Calculated properties

[CCSD(T)//ωB97X-D3(BJ)] gas-phase dissociation InMe(iPr) → InMe + iPr (remark: not checked against measurements): bond dissociation energy at 0 K = 0.71 eV